First-principles data

At the DFT-PBE level, Cd$_4$SSe$_2$Te in P3m1 (-0.5% biaxial strain parallel to (0001)) (remark: doubtful: the gap is so narrow that the bands may be crossed or inverted) shows a calculated band gap of 0.03 eV.